Simulation summary

Formula, Symmetry, Case, Theory, Total energy per atom referenced to zero strain [meV/atom], Mean in-plane stress σ∥ (positive = tensile) [GPa]
Nb5Mn4Ru, "P4/mmm, No. 123", (001)-plane biaxial strain: +1%, r²SCAN, 4.190, 4.680